DFT results

Crystal, Theory, Shortest adsorbate-to-substrate Br–Mo bond distance [angstrom], Shortest adsorbate-to-substrate Si–Mo bond distance [angstrom], Maximum Br-Si bond length within the adsorbate [angstrom]
SiBr3 adsorbed on the Mo(111) surface, rev-vdW-DF2, 2.72, 2.35, 2.42